Task: estimate the HSE06+D3 result for scandium silver telluride (ScAgTe2) [R3m].
Answer: calculated band gap 0.94 eV

Task: estimate the MACE-MPA-0 (machine-learned potential) result for ScHfRuCo intermetallic [F-43m].
Answer: volume 16.1 Å³/atom

Q: What does HSE06 give for MoSe4Te4W3 [Pmm2] (remark: doubtful)?
A: The electron effective mass is 0.47 m_e.

Task: estimate the SevenNet-0 (machine-learned potential) result for PtAg2CuAl4 intermetallic [P3m1].
Answer: formation energy -0.35 eV/atom

Q: What does r2SCAN give for Mg2Nb2Zr intermetallic [I4/mmm]?
A: The density of states within about 0.2 eV of the Fermi level is 0.852 states/eV per atom.

Q: What does rVV10 give for CdGa2O6Si [P-3m1]?
A: The elastic constant C44 is 21.67 GPa and the Poisson's ratio (Hill average) is 0.335.

Q: What does HSE06 give for CuOPdSb [P4/nmm] (fixed PdCuAsO cell)?
A: The calculated band gap is 0.00 eV.

Task: estimate the r2SCAN+rVV10 result for SrCu2Al3 intermetallic [P6/mmm].
Answer: calculated band gap 0.00 eV

Task: estimate the HSE06 result for scandium nickel phosphide (Sc2NiP) [Amm2].
Answer: bulk modulus 118 GPa

Q: What does MN12-SX give for K2Te [Fm-3m] (+3% uniaxial strain along [001])?
A: The calculated smallest direct gap is 2.207 eV.

Task: estimate the PET-OMat-S (machine-learned potential) result for V6CrMo3 [Amm2].
Answer: transverse speed of sound in a polycrystal 2.128 km/s and elastic Debye temperature 299.2 K

Task: estimate the HSE03 result for RhNiAl2 [Cmmm] (remark: doubtful: it relaxed to a cell whose proportions differ from the given one's by over 8%).
Answer: density of states within about 0.2 eV of the Fermi level 0.306 states/eV per atom and mean Fermi velocity 7.506 10⁵ m/s